Calculated properties

Q: What does DFT (r2SCAN) give for hexagonal SrC6 [#194]?
A: The PDOS(E_F) of strontium 4d orbitals per eV per atom of Sr is 0.47 and the PDOS(E_F) of carbon 2p orbitals per eV per atom of C is 0.14.

Task: estimate the DFT (r2SCAN) result for orthorhombic LiCu5F12 [#65].
Answer: PDOS(E_F) of copper 3d orbitals per eV per atom of Cu 0.76 and PDOS(E_F) of fluorine 2p orbitals per eV per atom of F 0.10

Task: estimate the DFT (r2SCAN) result for monoclinic Hf5S8 [#12].
Answer: PDOS(E_F) of hafnium 5d orbitals per eV per atom of Hf 0.63 and PDOS(E_F) of sulfur 3p orbitals per eV per atom of S 0.075

Task: estimate the DFT (r2SCAN) result for tetragonal LaNiPdGa2 [#129].
Answer: PDOS(E_F) of lanthanum 5d orbitals per eV per atom of La 0.82, PDOS(E_F) of lanthanum 4f orbitals per eV per atom of La 0.088, PDOS(E_F) of nickel 3d orbitals per eV per atom of Ni 0.59, PDOS(E_F) of palladium 4d orbitals per eV per atom of Pd 0.19, PDOS(E_F) of gallium 4s orbitals per eV per atom of Ga 0.051 and PDOS(E_F) of gallium 4p orbitals per eV per atom of Ga 0.58

Q: What does DFT (r2SCAN) give for Nb2V3W6 [C2/m]?
A: The PDOS(E_F) of niobium 4d orbitals per eV per atom of Nb is 0.53, the PDOS(E_F) of vanadium 3d orbitals per eV per atom of V is 0.75 and the PDOS(E_F) of tungsten 5d orbitals per eV per atom of W is 0.32.

Task: estimate the DFT (r2SCAN) result for orthorhombic Ti12SnBi3 [#47].
Answer: PDOS(E_F) of titanium 3d orbitals per eV per atom of Ti 0.90, PDOS(E_F) of tin 5s orbitals per eV per atom of Sn 0.007, PDOS(E_F) of tin 5p orbitals per eV per atom of Sn 0.16, PDOS(E_F) of bismuth 6s orbitals per eV per atom of Bi 0.005 and PDOS(E_F) of bismuth 6p orbitals per eV per atom of Bi 0.092

Q: What does r2SCAN+rVV10 give for trigonal platinum ditelluride [#164]?
A: The PDOS(E_F) of platinum 5d orbitals per eV per atom of Pt is 0.35, the PDOS(E_F) of tellurium 5s orbitals per eV per atom of Te is 0.039 and the PDOS(E_F) of tellurium 5p orbitals per eV per atom of Te is 0.36.

Task: estimate the DFT (r2SCAN) result for LuFe5P3 [Pnma].
Answer: PDOS(E_F) of lutetium 5d orbitals per eV per atom of Lu 0.27, PDOS(E_F) of lutetium 4f orbitals per eV per atom of Lu 0.004, PDOS(E_F) of iron 3d orbitals per eV per atom of Fe 0.63 and PDOS(E_F) of phosphorus 3p orbitals per eV per atom of P 0.14

Q: What does DFT (r2SCAN) give for orthorhombic Sr6Au2S [#58]?
A: The PDOS(E_F) of strontium 4d orbitals per eV per atom of Sr is 0.51, the PDOS(E_F) of gold 5d orbitals per eV per atom of Au is 0.016 and the PDOS(E_F) of sulfur 3p orbitals per eV per atom of S is 0.057.

Task: estimate the DFT (r2SCAN) result for Mg6NiPd5 [Cmmm].
Answer: PDOS(E_F) of nickel 3d orbitals per eV per atom of Ni 0.53 and PDOS(E_F) of palladium 4d orbitals per eV per atom of Pd 0.15

Q: What does DFT (r2SCAN) give for tetragonal Pt2RhSb [#123]?
A: The PDOS(E_F) of platinum 5d orbitals per eV per atom of Pt is 0.50, the PDOS(E_F) of rhodium 4d orbitals per eV per atom of Rh is 0.78, the PDOS(E_F) of antimony 5s orbitals per eV per atom of Sb is 0.021 and the PDOS(E_F) of antimony 5p orbitals per eV per atom of Sb is 0.13.

Q: What does DFT (r2SCAN) give for tetragonal CaAgAl3 [#107]?
A: The PDOS(E_F) of calcium 3d orbitals per eV per atom of Ca is 0.32, the PDOS(E_F) of silver 4d orbitals per eV per atom of Ag is 0.056 and the PDOS(E_F) of aluminum 3p orbitals per eV per atom of Al is 0.41.

Q: What does DFT (r2SCAN) give for monoclinic Ba2Al2Ge2P [#12]?
A: The PDOS(E_F) of barium 5d orbitals per eV per atom of Ba is 0.28, the PDOS(E_F) of aluminum 3p orbitals per eV per atom of Al is 0.12, the PDOS(E_F) of germanium 4s orbitals per eV per atom of Ge is 0.019, the PDOS(E_F) of germanium 4p orbitals per eV per atom of Ge is 1.09 and the PDOS(E_F) of phosphorus 3p orbitals per eV per atom of P is 0.62.

Q: What does DFT (r2SCAN) give for orthorhombic Pd5ZnAl2 [#55]?
A: The PDOS(E_F) of palladium 4d orbitals per eV per atom of Pd is 0.12, the PDOS(E_F) of zinc 3d orbitals per eV per atom of Zn is 0.005 and the PDOS(E_F) of aluminum 3p orbitals per eV per atom of Al is 0.27.

Task: estimate the DFT (r2SCAN) result for MnFeGe [Pnma].
Answer: PDOS(E_F) of manganese 3d orbitals per eV per atom of Mn 0.30, PDOS(E_F) of iron 3d orbitals per eV per atom of Fe 0.35, PDOS(E_F) of germanium 4s orbitals per eV per atom of Ge 0.028 and PDOS(E_F) of germanium 4p orbitals per eV per atom of Ge 0.17

Q: What does DFT (r2SCAN) give for tetragonal TiNb4Ir5 [#123]?
A: The PDOS(E_F) of titanium 3d orbitals per eV per atom of Ti is 0.69, the PDOS(E_F) of niobium 4d orbitals per eV per atom of Nb is 0.91 and the PDOS(E_F) of iridium 5d orbitals per eV per atom of Ir is 0.36.

Task: estimate the DFT (r2SCAN) result for AuBe5-type UNi5.
Answer: PDOS(E_F) of uranium 6d orbitals per eV per atom of U 0.22, PDOS(E_F) of uranium 5f orbitals per eV per atom of U 1.39 and PDOS(E_F) of nickel 3d orbitals per eV per atom of Ni 0.35

Task: estimate the r2SCAN+rVV10 result for monoclinic TlMn2Se4 [#10].
Answer: PDOS(E_F) of thallium 6s orbitals per eV per atom of Tl 0.036, PDOS(E_F) of thallium 6p orbitals per eV per atom of Tl 0.19, PDOS(E_F) of manganese 3d orbitals per eV per atom of Mn 0.39 and PDOS(E_F) of selenium 4p orbitals per eV per atom of Se 0.41

Q: What does DFT (r2SCAN) give for tetragonal La3MgAg4 [#123]?
A: The PDOS(E_F) of lanthanum 5d orbitals per eV per atom of La is 1.53, the PDOS(E_F) of lanthanum 4f orbitals per eV per atom of La is 0.16 and the PDOS(E_F) of silver 4d orbitals per eV per atom of Ag is 0.068.

Task: estimate the DFT (r2SCAN) result for V4Ge2CN [P-3m1].
Answer: PDOS(E_F) of vanadium 3d orbitals per eV per atom of V 1.02, PDOS(E_F) of germanium 4s orbitals per eV per atom of Ge 0.028, PDOS(E_F) of germanium 4p orbitals per eV per atom of Ge 0.19, PDOS(E_F) of carbon 2p orbitals per eV per atom of C 0.070 and PDOS(E_F) of nitrogen 2p orbitals per eV per atom of N 0.11

Task: estimate the DFT (r2SCAN) result for monoclinic EuTeO4 [#3].
Answer: PDOS(E_F) of europium 5d orbitals per eV per atom of Eu 0.017, PDOS(E_F) of europium 4f orbitals per eV per atom of Eu 3.83, PDOS(E_F) of tellurium 5s orbitals per eV per atom of Te 0.073, PDOS(E_F) of tellurium 5p orbitals per eV per atom of Te 0.023 and PDOS(E_F) of oxygen 2p orbitals per eV per atom of O 0.077

Task: estimate the DFT (r2SCAN) result for ScGaGe2 [I4/mmm].
Answer: PDOS(E_F) of scandium 3d orbitals per eV per atom of Sc 0.45, PDOS(E_F) of gallium 4s orbitals per eV per atom of Ga 0.050, PDOS(E_F) of gallium 4p orbitals per eV per atom of Ga 0.17, PDOS(E_F) of germanium 4s orbitals per eV per atom of Ge 0.064 and PDOS(E_F) of germanium 4p orbitals per eV per atom of Ge 0.22

Task: estimate the DFT (r2SCAN) result for monoclinic CrPt8Cu2 [#12].
Answer: PDOS(E_F) of chromium 3d orbitals per eV per atom of Cr 1.27, PDOS(E_F) of platinum 5d orbitals per eV per atom of Pt 0.88 and PDOS(E_F) of copper 3d orbitals per eV per atom of Cu 0.28

Task: estimate the DFT (r2SCAN) result for Hf2MoSb [P4/mmm].
Answer: PDOS(E_F) of hafnium 5d orbitals per eV per atom of Hf 0.54, PDOS(E_F) of molybdenum 4d orbitals per eV per atom of Mo 0.64, PDOS(E_F) of antimony 5s orbitals per eV per atom of Sb 0.030 and PDOS(E_F) of antimony 5p orbitals per eV per atom of Sb 0.23

Task: estimate the DFT (r2SCAN) result for monoclinic CaYRhGe2 [#12].
Answer: PDOS(E_F) of calcium 3d orbitals per eV per atom of Ca 0.20, PDOS(E_F) of yttrium 4d orbitals per eV per atom of Y 0.48, PDOS(E_F) of rhodium 4d orbitals per eV per atom of Rh 0.60, PDOS(E_F) of germanium 4s orbitals per eV per atom of Ge 0.019 and PDOS(E_F) of germanium 4p orbitals per eV per atom of Ge 0.32

Q: What does DFT (r2SCAN) give for tetragonal Au2InTe [#123]?
A: The PDOS(E_F) of gold 5d orbitals per eV per atom of Au is 0.10, the PDOS(E_F) of indium 5s orbitals per eV per atom of In is 0.13, the PDOS(E_F) of indium 5p orbitals per eV per atom of In is 0.37, the PDOS(E_F) of tellurium 5s orbitals per eV per atom of Te is 0.038 and the PDOS(E_F) of tellurium 5p orbitals per eV per atom of Te is 0.48.

Q: What does DFT (r2SCAN) give for FePdPtAu [P4mm]?
A: The PDOS(E_F) of iron 3d orbitals per eV per atom of Fe is 0.60, the PDOS(E_F) of palladium 4d orbitals per eV per atom of Pd is 0.26, the PDOS(E_F) of platinum 5d orbitals per eV per atom of Pt is 0.35 and the PDOS(E_F) of gold 5d orbitals per eV per atom of Au is 0.14.

Task: estimate the DFT (r2SCAN) result for orthorhombic Ti6MoIr5 [#65].
Answer: PDOS(E_F) of titanium 3d orbitals per eV per atom of Ti 0.76, PDOS(E_F) of molybdenum 4d orbitals per eV per atom of Mo 0.15 and PDOS(E_F) of iridium 5d orbitals per eV per atom of Ir 0.40

Q: What does DFT (r2SCAN) give for monoclinic Y3Pd2Si4 [#12]?
A: The PDOS(E_F) of yttrium 4d orbitals per eV per atom of Y is 0.51, the PDOS(E_F) of palladium 4d orbitals per eV per atom of Pd is 0.19 and the PDOS(E_F) of silicon 3p orbitals per eV per atom of Si is 0.29.

Q: What does DFT (r2SCAN) give for monoclinic SrAg2RhF8 [#10]?
A: The PDOS(E_F) of silver 4d orbitals per eV per atom of Ag is 0.75, the PDOS(E_F) of strontium 4d orbitals per eV per atom of Sr is 0.008, the PDOS(E_F) of rhodium 4d orbitals per eV per atom of Rh is 1.56 and the PDOS(E_F) of fluorine 2p orbitals per eV per atom of F is 0.15.

Task: estimate the DFT (r2SCAN) result for tetragonal ScHfCuZn [#99].
Answer: PDOS(E_F) of scandium 3d orbitals per eV per atom of Sc 1.24, PDOS(E_F) of hafnium 5d orbitals per eV per atom of Hf 1.27, PDOS(E_F) of copper 3d orbitals per eV per atom of Cu 0.23 and PDOS(E_F) of zinc 3d orbitals per eV per atom of Zn 0.020

Q: What does DFT (r2SCAN) give for orthorhombic TiCuGa [#71]?
A: The PDOS(E_F) of titanium 3d orbitals per eV per atom of Ti is 1.17, the PDOS(E_F) of copper 3d orbitals per eV per atom of Cu is 0.15, the PDOS(E_F) of gallium 4s orbitals per eV per atom of Ga is 0.012 and the PDOS(E_F) of gallium 4p orbitals per eV per atom of Ga is 0.22.